DFT results

- TiCr3N4 in Pm-3m: DFT (PBEsol) (remark: not the ground state) formation energy -0.88 eV/atom
- CoZrP2 in P4/nmm: SevenNet-0 (machine-learned potential) volume 14.5 Å³/atom
- orthorhombic ruthenium diselenide in Pnnm: DFT (PBE) (remark: without LO-TO splitting) highest zone-center phonon 273 cm-1
- monoclinic Co2WTeO8 in P2: SevenNet-l3i5 (machine-learned potential) shear modulus (Hill average) 52.16 GPa, Young's modulus (Hill average) 138.3 GPa, Poisson's ratio (Hill average) 0.326, longitudinal speed of sound in a polycrystal 5.475 km/s, transverse speed of sound in a polycrystal 2.784 km/s, elastic Debye temperature 412.0 K
- ScIn2AlN4 in P3m1: PET-MAD-S 1.6 (machine-learned potential) formation energy -0.86 eV/atom
- rhombohedral intermetallic Ag2Cu3 in R-3m: DFT (r2SCAN) density of states within about 0.2 eV of the Fermi level 0.271 states/eV per atom
- SnSiGe2 in R3m, +1.6% biaxial strain in the (0001) plane: DFT (PBE) density of states within about 0.2 eV of the Fermi level 0.060 states/eV per atom, energy relative to the unstrained cell 4.887 meV/atom, mean in-plane stress, positive in tension 1.962 GPa
- WTi3Si2Ge2 in Pm: MACE-MPA-0 (machine-learned potential) (remark: doubtful: it relaxed to a cell whose proportions differ from the given one's by over 8%) formation energy -0.32 eV/atom
- TiZrPTe2, sheet: DFT (PBEsol) work function 5.03 eV
- tetragonal strontium calcium iron oxide (SrCaFe2O6) in P4/mmm, +1.5% biaxial strain parallel to (100): DFT (PBE) density of states within about 0.2 eV of the Fermi level 0.221 states/eV per atom, spin polarisation near the Fermi level -28.69 %, largest spin moment on one atom 2.913 μB, mean in-plane stress, positive in tension 3.583 GPa
- vacancy-ordered double perovskite cesium hexachlorotellurate, +2% biaxial strain parallel to (001): PET-MAD-S 1.6+D3(BJ) (machine-learned potential) energy relative to the unstrained cell 1.229 meV/atom, mean in-plane stress, positive in tension 0.326 GPa
- In2SbF, two-dimensional (2D) nanosheet: hybrid DFT (HSE06) (remark: doubtful) electron affinity 3.19 eV
- tetragonal intermetallic PtPd in P4/mmm, lattice parameters set to PtAu values: PET-OMAD-S (machine-learned potential) elastic constant C44 39.30 GPa
- orthorhombic HfSn2GeO8 in Pmmm: DFT (PBEsol) longest distance from Ge to its first shell of neighbours 1.982 Å
- WO3 in P4/nmm, -3% biaxial strain in the (001) plane, other dimensions held: DFT (r2SCAN) (remark: doubtful) hole mass (harmonic mean over directions) 1.521 m_e
- tetragonal lanthanum scandium nickel oxide (LaScNiO4) in I4mm, under an applied pressure of 4 GPa: DFT (PBEsol) volume 11.4 Å³/atom